{"compound": "GeSiO4(010) slab", "space_group": "Cmmm, #65", "system": "6.1 Å film", "method": "HSE06@PBE", "electron affinity [eV]": 5.11}
{"compound": "rock-salt MgS(001) slab", "space_group": "Fm-3m, #225", "system": "7.8 Å film", "method": "HSE06@PBE", "ionization energy [eV]": 6.23}